Simulation summary

## (010)-oriented α′-gallium sesquisulfide surface (Cc, no. 9), 9.8 Å thick
GGA-PBE results
avg. NN distance r_NN: 2.266 angstrom
extent of the slab's atomic coordinates along the surface normal: 9.565 angstrom
shortest interatomic distance: 2.196 angstrom